Calculated properties

Crystal  Space group  System  Method  Remark  Density of states N(E) averaged over approximately E_F ± 0.2 eV [states/eV per atom]
trigonal Nb₆CN₂  P-3m1  biaxially strained by -2% in the (0001) plane  DFT (PBEsol)  doubtful: the average over energy may be far from the value at the Fermi level itself, and can even change the other way  0.416